DFT results

PBEsol ΔSCF on r2SCAN+rVV10 geometries run on (111)-oriented TiN with O on every N site of the next growth layer and H attached to one of every three such O atoms, C atom (in C2H6Al; bonded to 3 H and Al; C-Al 1.99 Å) of the adsorbed product of the step O-H* + AlMe3 → O-AlMe2* + CH4, coverage 1.08 per nm² (remark: not checked against measurements; an idealized termination; the product may have lower forms; the hole is probably overscreened in this small cell) finished: C 1s CLS (reference: C bonded to 3 H and Al in TMAl gas, WF of the adsorbate-free surface added) = -1.91 eV
r2SCAN+rVV10//rev-vdW-DF2 run on HfNI3 adsorbed on Hf/N-terminated HfN(100) (remark: the same calculation in rev-vdW-DF2 missed its lab check) finished: E_f (vs. Hf(s), HI(g), NH3(g), H2(g)) = -9.31 eV
rev-vdW-DF2 run on parallel heterobilayer of MgCl2 on ZrS2 in the stacking midway between AbC AbC and AbC BcA, sites lettered from the bottom, anions in capitals, strained to a common lattice (remark: not checked against measurements) finished: total energy relative to the AbC AbC-stacked bilayer = 15.66 meV per unit cell, interlayer distance between facing atomic planes = 3.164 Å, potential step (top vacuum minus bottom vacuum) = 96.4 mV
rev-vdW-DF2 run on Ti(CH3)Cl3(ads) → TiCl3(ads) + CH3(ads) on Al3Ti(110) (Al termination, C precoverage 10.7 nm⁻²), 1.4 nm² cell (remark: this method missed its lab check on clean surfaces' barriers; the layer has a lower arrangement that the search missed; the surface itself rearranges; counts from the reactant's rearranged layer; the top may be too high, as its layer is in a higher form than the reactant's; may include a further rebuilding of the surface; the clean surface was searched harder than the layer) finished: change in transition-state energy from the clean surface, with both energies relative to the gas = -1.73 eV
r2SCAN+rVV10 run on (101) surface of α-cristobalite SiO2 with 4.9 Q³ silanols per nm², reaction O-AlMe(OiPr)* + H2 → O-AlH(OiPr)* + CH4 (co-reactant's ligand exchange; following O-H* + AlMe2(OiPr) → O-AlMe(OiPr)* + CH4; the grafted Al is bonded to one O and one OH of the surface), 1.63 nm² cell (remark: not checked against measurements) finished: pre-reaction adsorption energy (negative = energetically favorable) = -0.07 eV, energy of reaction ΔEr (reactants and products both separated) = -0.17 eV, energy change on going from infinitely separated reactants to surface-bound products, before any desorb = -0.36 eV, desorption energy of the gaseous byproduct = 0.19 eV
HSE06 on r2SCAN geometries run on amorphous oxide with a metal composition of In:Ga:Zn = 1:4:1, O atom (bonded to 1 In, 1 Ga and 2 Zn; 3.26 Å from the defect) at an O vacancy (charge 0; the missing O was bonded to 3 Ga; nearest metals Ga at 1.2 Å, Ga at 1.7 Å, Ga at 3.0 Å, Zn at 3.1 Å and Ga at 3.5 Å) (remark: such values missed their lab check; a learned potential made the glass) finished: ¹⁷O quadrupolar coupling constant C_Q = 3.89 MHz
PBEsol run on polar orthorhombic (Pca21) ZrO2 with Al on 12.5% of the cation sites and compensating vacancies on 3.12% of the O sites, with the dopants filling adjacent cation planes in turn, normal to the polar phase's a axis, stress-free, Zr28Al4O62 cell, uniform polarization reversal with the polar and spacer layers swapping roles (remark: the same calculation in r2SCAN+rVV10 missed its lab check; the polar phase is strongly distorted; real films switch at far lower fields) finished: forward intrinsic coercive field (maximum-slope estimate from the switching path) = 8.7 MV/cm, Ec (intrinsic, max. path slope, backward) = 2.3 MV/cm
r²SCAN run on amorphous oxide with a metal composition of In:Ga:Zn = 1:1:2, Zn atom (bonded to 4 O at 1.95 to 2.05 Å), defect-free, quenched sample 7 (remark: such values missed their lab check; a learned potential made the glass) finished: C_Q(⁶⁷Zn) = 21.1 MHz, quadrupole asymmetry parameter η = 0.73
HSE06 on r2SCAN geometries run on amorphous In-Ga-O with In:Ga = 1:5, Ga atom (bonded to 5 O at 1.86 to 2.02 Å) (the 3rd highest in coupling of 3 such), defect-free, quenched sample 7 (remark: such values missed their lab check; a learned potential made the glass) finished: quadrupole interaction constant C_Q of the ⁷¹Ga nucleus = -16.3 MHz
r2SCAN+rVV10 on rescaled rev-vdW-DF2 geometries run on one Mg atom replacing an Si atom in the topmost plane of the tetragonal MoSi2(110) surface terminated by both Mo and Si (remark: the same calculation in rev-vdW-DF2 missed its lab check on pure metals) finished: substitution energy of Mg for Si relative to bulk Mg and bulk Si = 0.19 eV, E_seg (vs. equivalent site 4.5 Å deep, negative when this site is preferred) = -1.36 eV
r²SCAN run on BAs (F-43m) with Si on 3.12% of the As sites (1.1×10²¹ cm⁻³), periodic array of neutral dopants, at the undoped r2SCAN lattice, no spin-orbit coupling (remark: not checked against measurements) finished: distance of EF below the VB edge (undoped host, equal number of holes, jellium countercharge) = 0.390 eV
r2SCAN-D4//ωB97X-D3(BJ) run on the gas-phase reaction Hf(MeCp)2(CH3)2 + SiH(NH2)3 → HfH(MeCp)(CH3)2 + Si(NH2)3(cyclo[C(CH3)CHCHCHCH]), second reactant: a molecular model of a hydride on nitride; surface modeled: silicon nitride (remark: not checked against measurements) finished: enthalpy of reaction at 298 K = 185.5 kJ/mol
DD-PBE0 on HSE06 geometries run on HfO4Zr [Pc, monoclinic], aluminum–fluorine defect pair (Al(Hf)–F(O)), polar orthorhombic phase, Hf and Zr in alternate (001) planes, charge +1, spin 1/2, on the O site with 2 Hf and 1 Zr at a mean 2.11 Å, about C1 symmetry, nucleus: F with 1 Hf at 2.08 Å and 1 Zr at 2.21 Å, part of the defect, 2.61 Å from the atom with the most spin (remark: a lower, rearranged state exists) finished: isotropic part of the fluorine-19 hyperfine coupling = 2.56 MHz, ¹⁹F dipolar hyperfine coupling T (A∥ = A_iso + 2T) = 13.0 MHz, local spin population from Voronoi analysis = 0.004 electrons
DD-RSH-CAM run on luzonite AlAs4Ga3 [P-43m, cubic], tin on the gallium site (Sn(Ga)), an ordered alloy (remark: a less sure level; may be too deep; this method missed its lab check) finished: (+/0) defect level above the top of the valence band = 1.87 eV, (+/0) defect level below the bottom of the conduction band = 0.02 eV
TASK on r2SCAN geometries run on MgZnO2 (Pmc21) with Ge on 12.5% of the Mg sites (2.6×10²¹ cm⁻³), ordered alloy, periodic array of neutral dopants, at the undoped r2SCAN lattice, no spin-orbit coupling (remark: not checked against measurements; the host is distorted throughout the cell; one dopant per cell can't show mixed charge states) finished: number of free carriers per dopant atom in the host bands = 0.00
r2SCAN+rVV10 run on adsorbed NF3 on an unsupported WSe2 monolayer, coverage 0.66 per nm², intact finished: adsorbate net charge from Bader analysis = -0.02 e, VL shift upon adsorption = 0.04 eV
r2SCAN+rVV10 run on rhodium (111) surface, bare before adsorption, with 1.3 × 10¹⁴ I atoms/cm² adsorbed, removal of one surface atom as Rh(g), 0.75 nm² cell (remark: not checked against measurements; an upper bound; its electronic state is in doubt; r2SCAN+rVV10's magnetism here may be an artefact) finished: E_rem, lowest value among the sites found, any ligands sourced from the surface = 6.98 eV
r2SCAN on HSE06 geometries run on wurtzite AlN [P63mc], Hf on Al's site next to Zr on Al's site, charge -1, spin 1/2, about Cs symmetry, nucleus: Al with 4 N at 1.87 to 1.89 Å, 2.82 Å from the atom with the most spin, mean of 2 alike finished: quadrupole coupling constant CQ(²⁷Al) = -3.08 MHz, local spin population from Voronoi analysis = 0.055 electrons
r2SCAN molecular dynamics run on initially bare monoclinic HfO2(-111), then modified (added HCl: 10.7 per nm²), recoil ejection of HCl from the surface, kick along the outward normal to the group HCl as a whole, which has no covalent bonds to the surface and whose Cl lies 2.95 Å below the highest atom, 1.31 nm² cell at 0 K, one trajectory after a recoil of 0.4301 eV (remark: may be off, as the trajectory didn't conserve energy well) finished: HCl height at 34.3 fs relative to its initial position = 0.51 Å, HCl height at 70.3 fs relative to its initial position = 1.01 Å, HCl height at 107.8 fs relative to its initial position = 1.5 Å, HCl height at 149.8 fs relative to its initial position = 2.01 Å, HCl height at 194.8 fs relative to its initial position = 2.52 Å, HCl height at 241.3 fs relative to its initial position = 3 Å
optB88-vdW on rev-vdW-DF2 geometries run on bare Ta(110) surface, ordered monolayer of the alcohol C18H38O (R-OH → RO* + ½ H2, R = octadecyl) (remark: this kind of calculation missed its lab check) finished: packing density with the lowest energy per molecule among 3.72, 4.35 and 5.21 = 3.72 molecules/nm²
r2SCAN ΔSCF on r2SCAN+rVV10 geometries run on hydroxylated hexagonal La2O3(0001) surface at a coverage of 10.0 OH nm⁻², C atom (in C7H11NZr; bonded to 3 H and N; one of 2 alike) of the adsorbed product of the step O-H* + O-Zr(C5H5)(NMe2)2* → (O)2Zr(C5H5)(NMe2)* + HNMe2 (earlier: ZrCp(NMe2)3 binds at O-H and loses NMe2 as HNMe2), coverage 0.83 per nm² (remark: its lab check passed, but had no case like this; one of several forms of this termination; the surface is metastable, as it has a lower form; the product may have lower forms; a little less sure, as it converged slowly) finished: BE(C 1s) relative to E_vac of the surface prior to adsorption (single-line experimental calibration) = 289.01 eV
HSE06//r2SCAN+rVV10 run on pristine rutile SnO2(110) after substitution of 2 F for each of 4.7 O/nm², 1.29 nm² cell (remark: sensitive to the slab's thickness) finished: ΔV_vac relative to the unmodified surface, referenced to the bulk-like potential in the slab interior = 1.67 eV
RPBE run on pristine Si-O bond near the interface of non-crystalline SiO2 on β-Ga2O3(-201), 1.7 Å into the amorphous SiO2 from interface 1, total charge 0, reaction: Si-O + HF → Si-F + H-O (remark: one path at one site in one model; the bonds that change differ from those named; an end point may not be fully relaxed; the top is that of the reactants' approach, before the bond breaks; the reactants have a lower arrangement; not checked against measurements) finished: energy barrier from the initial state to the transition state = 0.84 eV
r2SCAN on r2SCAN+rVV10 geometries run on bare Cu(111), N atom (bonded to C and W, and to Cu of the surface) of intact adsorbed W(NtBu)2(NMe2)2, coverage 0.67 per nm² finished: atoms-in-molecules (AIM) charge on N in the ground state = -1.15 e, final-state Bader charge of N, including the core-hole charge = -1.11 e, adsorbate Bader electron gain in the core-hole state (overstates charge transfer) = 0.72
PBEsol run on W [Im-3m, cubic], randomly distributed substitutional Mo on W sites, 6.0 per 100 lattice sites finished: minimum interatomic distance r_min for Mo-Mo pairs = 2.72 Å, d_min(Mo–W) = 2.71 Å, minimum interatomic distance r_min for W-W pairs = 2.71 Å
HISS run on an In vacancy near the interface of Al2O3 on cation-terminated In0.5Ga0.5As(001), 9.3 Å into the In0.5Ga0.5As from interface 2, the lower cation-terminated (001) face of In0.5Ga0.5As against Al2O3, at a site bonded to 4 As (remark: one site in one model; the defect moves or rebonds away from this site; not converged with the cell's size; the same calculation in HSE06 missed its lab check) finished: U_eff (q = +1) = 0.87 eV, U_eff (q = 0) = -0.74 eV, U_eff (q = -1) = 0.37 eV
r²SCAN run on bulk SiGe (F-43m) in which 1.56% of the germanium sites are occupied by lead (impurity density 3.7×10²⁰ cm⁻³), ordered alloy, periodic array of neutral dopants, at the undoped r2SCAN lattice, no spin-orbit coupling (remark: not checked against measurements) finished: number of free carriers per dopant atom in the host bands = 0.00
LAK on r2SCAN geometries run on amorphous In-Ga-O with In:Ga = 3:1, O atom (bonded to 3 In and 1 Ga; 3.00 Å from the defect) at interstitial H (charge -1; as a hydroxyl; nearest metals In at 2.6 Å, In at 2.6 Å, In at 2.7 Å, In at 2.7 Å and In at 3.1 Å) (remark: such values missed their lab check; a learned potential made the glass; metals trap two of the electrons, and in HSE06 such forms are almost never as stable as charge +1; includes a lasting rearrangement of the glass) finished: ¹⁷O quadrupolar coupling constant C_Q = -2.57 MHz
DD-PBE0 on r2SCAN geometries run on interstitial Co in amorphous AlN, mean over cells' lowest sites (remark: not checked against measurements; a learned potential made the glass; charge or spin leaves the guest in some cells) finished: (3+/2+) defect level above the top of the valence band = 0.46 eV
r2SCAN+rVV10 run on non-crystalline GeSe, reaction Ge-Se + HF → Ge-F + H-Se of one molecule with one Ge-Se bond, at one 2.4 Å bond picked as typical, with the attacked Ge bonded to 4 Se, and the leaving Se to 2 Ge at an angle of 98° to the bond (remark: barely checked against measurements; a learned potential made the glass; probably about 0.2 eV too low, to judge by coupled cluster on molecules; the highest of 2 saddles) finished: barrier height ΔE‡ relative to the infinitely separated molecule and glass = 1.10 eV, activation barrier ΔE‡ referenced to the molecule's most stable precursor state at the bond = 1.35 eV
LAK on r2SCAN geometries run on amorphous oxide with a metal composition of In:Ga:Zn = 2:1:3, O atom (bonded to 3 In and 1 Zn; 3.04 Å from the defect) at an O vacancy holding two H (charge 0; as two H on metals; the missing O was bonded to 2 In and 2 Zn; nearest metals In at 2.2 Å, In at 2.2 Å, Zn at 2.4 Å, Zn at 3.1 Å and Zn at 3.1 Å) (remark: such values missed their lab check; a learned potential made the glass) finished: ¹⁷O quadrupolar coupling constant C_Q = 2.05 MHz
rev-vdW-DF2 run on reaction Ti(CH3)2Cp2* → Ti(CH3)2(Cp)* + (Cp)* on Si-terminated C54-TiSi2(111) precovered with 8.8 Cl per nm², 1.82 nm² cell (remark: this method missed its lab check on clean surfaces' barriers; the surface itself rearranges; the layer rearranges into a lower form than its reference; the barrier may be far too high, as the path may not begin at the reactant's lowest pose; counts from the reactant's rearranged layer; the top may be too high, as its layer is in a higher form than the reactant's; may include a further rebuilding of the surface; a lower path may have been missed; only an estimate, as no saddle converged) finished: Ea from the adsorbed reactant = 1.97 eV